First-principles data

crystal, symmetry, case, theory, result
BiTa7O19, P-6c2, interstitial Mg, "the study of a defect (r2SCAN, against HSE06's band edges)", "defect formation energy at mid-gap under the most favorable growth conditions 0.13 eV; ΔE_f of the interstitial (E_F at mid-gap, μ of the pure element) -3.78 eV"
4H-silicon carbide, -, Mn atom occupying a Si lattice site, "the study of a defect (r2SCAN, against HSE06's band edges)", "defect formation energy at mid-gap under the most favorable growth conditions 2.57 eV; ΔH_f of the defect at E_F = E_VBM + E_g/2 on its energetically preferred site, in its most favorable growth limit 2.56 eV"
Al4Sb3As, P-43m, Zn on Al's site, "the study of a defect (r2SCAN+rVV10, against HSE06's band edges)", defect formation energy at mid-gap under the most favorable growth conditions 0.12 eV
Mg2PN3, Cmc21, Cu on Mg's site, "the study of a defect (r2SCAN, against HSE06's band edges)", defect formation energy at mid-gap under the most favorable growth conditions 1.37 eV
monoclinic Y2MoO6, C2/c, F interstitial, "the study of a defect (r2SCAN, against HSE06's band edges)", "defect formation energy at mid-gap under the most favorable growth conditions 1.47 eV; ΔE_f of the interstitial (E_F at mid-gap, μ of the pure element) -1.73 eV"
monoclinic Cu2CdGeTeS3, Cm, Na atom occupying a Cd lattice site, "the study of a defect (r2SCAN, against HSE06's band edges)", "defect formation energy at mid-gap under the most favorable growth conditions 0.41 eV; ΔH_f of the defect at E_F = E_VBM + E_g/2 on its energetically preferred site, in its most favorable growth limit 0.41 eV"
dehydroxylated pyrophyllite (Al2Si4O11), -, Cl interstitial, "the study of a defect (r2SCAN+rVV10, against HSE06's band edges)", "defect formation energy at mid-gap under the most favorable growth conditions 0.71 eV; ΔE_f of the interstitial (E_F at mid-gap, μ of the pure element) -0.49 eV"
triclinic Bi14WO24, P1, Si atom occupying a Bi lattice site, "the study of a defect (r2SCAN, against HSE06's band edges, with one trapped carrier's self-interaction removed)", defect formation energy at mid-gap under the most favorable growth conditions 1.39 eV
In3AlAs4, P-43m, Ge on As's site, "the study of a defect (r2SCAN+rVV10, against HSE06's band edges)", defect formation energy at mid-gap under the most favorable growth conditions 0.76 eV
zincblende indium phosphide, -, Ca atom occupying an In lattice site, "the study of a defect (r2SCAN+rVV10, against HSE06's band edges)", defect formation energy at mid-gap under the most favorable growth conditions 1.74 eV
hexagonal molybdenum disulfide, P6_3/mmc, Ge atom occupying a S lattice site, "the study of a defect (r2SCAN+rVV10, against HSE06's band edges)", defect formation energy at mid-gap under the most favorable growth conditions 1.80 eV
triclinic Bi7Ta3O18, P1, Si interstitial, "the study of a defect (r2SCAN, against HSE06's band edges, with one trapped carrier's self-interaction removed)", "defect formation energy at mid-gap under the most favorable growth conditions 1.70 eV; ΔE_f of the interstitial (E_F at mid-gap, μ of the pure element) -3.56 eV"
trigonal lead bromide, P-3m1, H interstitial, "the study of a defect (r2SCAN+rVV10, against HSE06's band edges)", defect formation energy at mid-gap under the most favorable growth conditions 1.62 eV
cubic ordered CdTe0.875Se0.125, F-43m, Ni interstitial, "the study of a defect (r2SCAN+rVV10, against HSE06's band edges)", "defect formation energy at mid-gap under the most favorable growth conditions 1.52 eV; ΔE_f of the interstitial (E_F at mid-gap, μ of the pure element) 1.52 eV"
SnGe2Si, I-42d, interstitial O, "the study of a defect (r2SCAN, against HSE06's band edges)", "defect formation energy at mid-gap under the most favorable growth conditions 2.15 eV; ΔE_f of the interstitial (E_F at mid-gap, μ of the pure element) -2.38 eV"
Al4C2SeS, I-4, As on Se's site, "the study of a defect (r2SCAN, against HSE06's band edges)", defect formation energy at mid-gap under the most favorable growth conditions 1.56 eV